r2SCAN ΔSCF on r2SCAN+rVV10 geometries predicts that a C atom (in C12H10Co2O6; bonded to O and Co; one of 5 alike) of reacted dicobalt hexacarbonyl tert-butylacetylene (rearranged) on hydroxylated monoclinic ZrO2(-111), with 4.5 bridging OH per nm² (coverage 0.75 per nm²) (remark: not checked against measurements; other products may be lower; less sure, as electrons probably drifted into a level that the hole pulls down) has a core-level C 1s binding-energy shift (relative to C bonded to O and Co in gaseous CCTBA, a mean over 6 such atoms) of -0.91 eV and a final-state (screening) part of the C 1s shift (relative to C bonded to O and Co in gaseous CCTBA, a mean over 6 such atoms) of -1.24 eV.